Calculated properties

Formula  Space group  Functional  ΔEf [eV per atom]  measured
monoclinic Eu2Mg3H10  #12  DFT (r2SCAN)  -0.43  -
Ca2Bi2O7  Imma  DFT (r2SCAN)  -1.86  -
tetragonal SrHCl  #129  DFT (r2SCAN)  -1.82  -
orthorhombic Ba2MnS3  #62  r²SCAN+rVV10  -2.05  -
orthorhombic YbPtIn2  #63  DFT (r2SCAN)  -0.84  -
NaBiF6  R-3  DFT (r2SCAN)  -2.34  -
trigonal Sc4V2O9  #165  r²SCAN+U  -3.42  -
trigonal HfZr2N3  #164  DFT (r2SCAN)  -1.92  -
cubic Ag3(SeO4)F  #215  DFT (r2SCAN)  -0.66  -
rhombohedral CsTe2O6  #166  DFT (r2SCAN)  -1.29  -
monoclinic Na3SbO4  #13  DFT (r2SCAN)  -1.83  Na3SbO4 (phase not stated): formation enthalpy = -346.4 kcal/mol
monoclinic LiGaBr3  #11  r²SCAN+rVV10  -1.23  -